| formula | symmetry | functional | crystal density [g/cm^3] | E_compound − E_competing phases [meV atom⁻¹] | E_coh per atom [eV atom⁻¹] |
|---|---|---|---|---|---|
| In₃Y₂N₅ | P2/m | r2SCAN meta-GGA | 6.49 | 154 | 4.63 |